Within r2SCAN, tin-doped HfO$_2$ in the polar Pca2_1 phase, Sn on 12.5% of cation sites (stress-free, one Hf$_{28}$Sn$_4$O$_{64}$ SQS, monodomain, 1 = long axis, 3 = polarization direction with fluorite as the nonpolar reference) (remark: not checked against measurements) is found to have an elastic constant C11 of 265 GPa, an elastic constant C22 of 395 GPa, an elastic constant C33 of 380 GPa, an elastic constant C23 of 115 GPa, an elastic constant C13 of 51 GPa and an elastic constant C12 of 102 GPa.
Within transition-state theory on RPBE//r²SCAN+rVV10, the etch step (*Si)SiF3 + HCl(g) → *SiH + SiClF3(g) (HCl breaking the last Si-Si back bond; once the site has reacted with 2 HF) on Si(111) whose top-layer Si atoms each carry one H (surface unit cell of 1.15 nm²) (remark: r2SCAN+rVV10 missed its lab check on barriers; a higher saddle may lie on the way; other bonds change too) is found to have a log10 of the rate of crossing the barrier in s⁻¹ (from the gas at 1 Torr, per free site, 25 °C) of -31.0, a log10 of the rate of crossing the barrier in s⁻¹ (from the gas at 1 Torr, per free site, 250 °C) of -16.3 and a log10 of the rate of crossing the barrier in s⁻¹ (from the gas at 1 Torr, per free site, 600 °C) of -8.3.
Within optB88-vdW//rev-vdW-DF2, the CH$_2$ adsorbate on the Al/Ni-terminated NiAl(110) facet (remark: the same calculation in rev-vdW-DF2 missed its lab check) is found to have a formation energy (against CH4(g) and H2(g)) of 1.50 eV.
A C atom (bonded to H and 2 C, and to Ir of the surface; C-C 1.48 to 1.52 Å, C-surface Ir 2.12 Å; one of 3 alike) of intact adsorbed CpH on bare (111)-oriented iridium surface (adsorbed at an areal density of 0.98/nm²) was studied in r²SCAN ΔSCF on r²SCAN+rVV10 geometries (remark: not checked against measurements), where its core-level C 1s binding-energy shift (relative to C bonded to H and 2 C in gaseous CpH, 1.35 and 1.46 Å from its heavy neighbours, after adding the adsorbate-free surface's work function) equals -1.16 eV, its initial-state part of the C 1s shift (relative to C bonded to H and 2 C in gaseous CpH, 1.35 and 1.46 Å from its heavy neighbours, after adding the adsorbate-free surface's work function) equals 1.96 eV and its final-state (screening) part of the C 1s shift (relative to C bonded to H and 2 C in gaseous CpH, 1.35 and 1.46 Å from its heavy neighbours, after adding the adsorbate-free surface's work function) equals -3.12 eV.
single Mo atom on suspended single-layer 1T-HfSe$_2$ with one V_Se in the top face was studied in rev-vdW-DF2 on r²SCAN+rVV10 geometries (remark: the same calculation in r2SCAN+rVV10 missed its lab check), where its binding energy (at its deepest site, against the free atom, positive if bound) equals 4.03 eV, its energy relative to the free atom (at the transition state for passing through) equals -2.53 eV, its energy relative to an adatom on the pristine sheet (at its deepest site) equals -0.14 eV and its energy relative to an adatom on the pristine sheet (at the transition state for passing through) equals 1.36 eV.
The band of the antisymmetric C-H stretch of CH3 bonded to N (the higher in wavenumber of 2 such; one mode per cell) at the reacting site after the step SiMe3(NMe2) → SiMe3* + NMe2* on bare monoclinic HfO2(-111) (1.3 nm² cell) was studied in r²SCAN+rVV10 (remark: such values missed their lab check in r2SCAN+rVV10; the product may have lower forms), where its harmonic wavenumber equals 3072 cm-1, its anharmonic wavenumber (Morse estimate) equals 2940 cm-1 and its harmonic wavenumber with D in place of H equals 2277 cm-1.
The reaction Ru(chd)(CO)3 → Ru(chd)(CO)2* + CO* (Ru(chd)(CO)3 = tricarbonyl(1,3-cyclohexadiene)ruthenium) at a full inhibitor layer of trimethoxy(propyl)silane (bound by Si(nPr)(OMe)3 → SiC6H15O3* + ½ H2; 1.9 per nm²), less one molecule per cell, on bare Ru(0001) (1.57 nm² cell) was studied in rev-vdW-DF2//r²SCAN+rVV10 (remark: not checked against measurements; an unconfirmed saddle), where its transition-state energy (relative to the separated reactants) equals -3.47 eV and its shift of the transition-state energy by the inhibitor (inhibited less uninhibited surface, each at its best site) equals -0.04 eV.
gaseous B2(OH)4 (name: tetrahydroxydiboron) was studied in r²SCAN-D4//ωB97X-D3(BJ) (remark: the ion is at best metastable), where its adiabatic ionization energy equals 9.13 eV.